DFT results

r²SCAN gives bismuth on the tin site in Ag<sub>6</sub>InSn (space group #187) (site fraction 1/6) a substitution energy E<sub>sub</sub> of 0.4 eV. GGA-PBEsol predicts that niobium on the indium site in InN (indium(III) nitride) (site fraction 1/18) has a substitution energy E<sub>sub</sub> of -1.5 eV. r²SCAN predicts that cadmium on the zinc site (site 2 of 3) in BaZn<sub>5</sub> (space group #63) (site fraction 1/20) has a substitution energy E<sub>sub</sub> of 0.3 eV. MACE-MPA-0 (machine-learned potential) gives silver on the copper site in YbCuSb (space group #194) (site fraction 1/8) a substitution energy E<sub>sub</sub> of 0.1 eV. LDA gives antimony on the selenium site in Ag<sub>2</sub>CdSiS<sub>3</sub>Se (space group #8) (site fraction 1/4) (remark: doubtful: it includes the strain energy of another functional's geometry) a substitution energy E<sub>sub</sub> of 1.7 eV. HSE gives aluminum on the boron site in In<sub>4</sub>GaBAs<sub>6</sub> (space group #1) (site fraction 1/4) (remark: doubtful: it includes the strain energy of another functional's geometry) a substitution energy E<sub>sub</sub> of -3.0 eV. SevenNet-0 (machine-learned potential) predicts that mercury on the gallium site in Fe<sub>3</sub>Ga<sub>2</sub> (space group #166) (site fraction 1/14) has a substitution energy E<sub>sub</sub> of 1.7 eV. PET-OMAD-S (machine-learned potential) gives Cd substituting for Ag in Ag2ZnSnS4 (space group I-42m) (1 in 8) a substitution energy E<sub>sub</sub> of -0.5 eV. GGA-PBEsol predicts that niobium on the vanadium site (site 2 of 2) in V<sub>3</sub>Mo<sub>8</sub> (space group #12) (site fraction 1/9) has a substitution energy E<sub>sub</sub> of 0.2 eV. MACE-MPA-0 (machine-learned potential) predicts that aluminum on the zinc site (site 2 of 2) in Cd<sub>2</sub>ZnTe<sub>3</sub> (space group #1) (site fraction 1/4) has a substitution energy E<sub>sub</sub> of 0.6 eV. GGA-PBEsol predicts that lead on the indium site (next to 1 As and 3 P) in In<sub>2</sub>Ga<sub>4</sub>PAs<sub>5</sub> (space group #156) (site fraction 1/8) has a substitution energy E<sub>sub</sub> of 1.3 eV. r²SCAN gives As substituting for Bi in Ca4BiTe2Br (space group I4/mmm) (1 in 5) a substitution energy E<sub>sub</sub> of -1.0 eV. r2SCAN+SOC gives sulfur on the phosphorus site (site 2 of 2) in Al<sub>6</sub>P<sub>2</sub>As<sub>3</sub>Sb (space group #6) (site fraction 1/8) (remark: doubtful: it includes the strain energy of another functional's geometry) a substitution energy E<sub>sub</sub> of 0.5 eV. optB88-vdW gives lead on the thallium site in PdAgTl<sub>2</sub>Cl<sub>6</sub> (space group #225) (site fraction 1/8) (remark: doubtful: it includes the strain energy of another functional's geometry) a substitution energy E<sub>sub</sub> of -0.1 eV. LDA gives sodium on the platinum site in moncheite (platinum ditelluride) (site fraction 1/9) (remark: doubtful: it includes the strain energy of another functional's geometry) a substitution energy E<sub>sub</sub> of 0.9 eV. AM05 gives tin on the silicon site (site 5 of 8) in GeSi<sub>4</sub>C<sub>2</sub> (space group #8) (site fraction 1/24) (remark: doubtful: it includes the strain energy of another functional's geometry) a substitution energy E<sub>sub</sub> of 1.6 eV. vdW-DF-cx gives platinum on the nickel site in Co<sub>3</sub>Ni (space group #194) (site fraction 1/6) (remark: doubtful: it includes the strain energy of another functional's geometry) a substitution energy E<sub>sub</sub> of 0.0 eV. HSE gives phosphorus on the carbon site in Y<sub>6</sub>In<sub>2</sub>C (space group #225) (site fraction 1/4) a substitution energy E<sub>sub</sub> of -0.8 eV. r2SCAN+SOC predicts that antimony on the tin site in NbSnS<sub>2</sub>Se<sub>2</sub> (space group #164) (site fraction 1/4) (remark: doubtful: it includes the strain energy of another functional's geometry) has a substitution energy E<sub>sub</sub> of 1.2 eV. GGA-PBEsol predicts that phosphorus on the tellurium site in zinc blende beryllium telluride (site fraction 1/27) has a substitution energy E<sub>sub</sub> of 0.9 eV. LDA predicts that silicon on the copper site in L10 AuCu (site fraction 1/16) (remark: doubtful: it includes the strain energy of another functional's geometry) has a substitution energy E<sub>sub</sub> of -0.1 eV. r2SCAN+rVV10 predicts that Ta substituting for Ti in ScTi2Fe3 (space group P4/mmm) (1 in 8) has a substitution energy E<sub>sub</sub> of -0.2 eV. r2SCAN+rVV10+SOC gives tin on the phosphorus site in skutterudite iridium triphosphide (site fraction 1/24) a substitution energy E<sub>sub</sub> of 2.1 eV. GGA-PBEsol gives platinum on the copper site (site 2 of 3) in Sr<sub>4</sub>Cu<sub>3</sub>Ga (space group #25) (site fraction 1/12) a substitution energy E<sub>sub</sub> of -1.8 eV.